Formula & Space group & System & Method & Result \\
\hline
W2MoSi6 & C222 & +1% biaxial strain in the (001) plane & PBEsol & average volume per atom 13.5 Å³ per atom \\
ordered PbS0.5Se0.5 & R-3m, No. 166 & +4.5% uniaxial strain along [0001], other dimensions held & PBE & strain energy 12.52 meV per atom; tension-positive uniaxial stress 3.186 GPa \\
In2Al3NP4 & Cm, No. 8 & -1% biaxial strain in the (010) plane & PBEsol & lattice parameter a 12.77 angstrom; length of lattice vector b 3.815 angstrom; c-axis lattice parameter 9.361 angstrom; ρ 3.804 g/cm3; ⟨dNN⟩ 2.253 angstrom; shortest bond length from N to its first coordination sphere 2.061 angstrom \\
TaW3O8 & Pmmm, No. 47 & - & LDA & density of states within about 0.4 eV of the Fermi energy 0.394 states/eV per atom \\
Hf5NbN6 & C2/m, No. 12 & +2% uniaxial strain along [100] & MACE-MPA-0 (machine-learned potential) & average volume per atom 11.7 Å³ per atom \\
Cs2MoCdF6 & Fm-3m, No. 225 & - & PBE & density of states within about 0.2 eV of the Fermi energy 0.766 states/eV per atom; spin polarisation near the Fermi level 100 %; elastic constant C11 20.69 GPa; elastic constant C12 8.34 GPa; elastic constant C44 -2.81 GPa \\
Cd5HgS6 & P3m1, No. 156 & - & PET-OMat-S (machine-learned potential) & average volume per atom 26.3 Å³ per atom \\
TaRhCo2 & P4/mmm, No. 123 & -0.75% biaxial strain in the (100) plane & PBEsol & frequency of the lowest Γ-point optical mode (negative values denote imaginary frequencies) 142.6 cm^-1 \\